Compound & System & Method & Remark & Result \\
\hline
Ge(110), with one H on each top Ge atom & surface Ge atom (bonded to H and 3 Ge; level with the surface's top heavy atom; one of 12 alike) & r²SCAN on r²SCAN+rVV10 geometries & - & initial-state Bader charge of Ge (no core hole) 0.30 e; Q$_{Bader}$ of Ge (final state, incl. core-hole charge) 0.01 e \\
one Ge atom dissolved in the fluorosilicate dielectric (SiOF) with 7% F & charge +1, mean over cells' lowest sites & r2SCAN & the glass is a bond-switching model & QTAIM charge of Ge 0.81 e; net spin magnetization 1 Bohr magnetons \\
hydrogen-passivated Si$_{0.5}$Ge$_{0.5}$(100)-2×1 surface (one H on each dimer atom) & surface Ge atom (bonded to 3 Si, and to Mo of the adsorbate; level with the adsorbate-free surface's top heavy atom) beside reacted MoO2Cl2 (split into Cl2HMoO (with H from the slab, on Ge) and O (on Si)), coverage 0.82 per nm² & r²SCAN on r²SCAN+rVV10 geometries & one random arrangement of the alloy; other products may be lower & initial-state Bader charge of Ge (no core hole) -0.19 e; Q$_{Bader}$ of Ge (final state, incl. core-hole charge) -0.82 e \\
an extra Ge atom in hydrogenated amorphous silicon nitride (SiN:H) with 20% H & charge +2, mean over cells' lowest sites & r2SCAN & the glass is a bond-switching model; the guest binds to a flaw of the glass in some cells & QTAIM charge of Ge 1.17 e; net spin magnetization 0 Bohr magnetons \\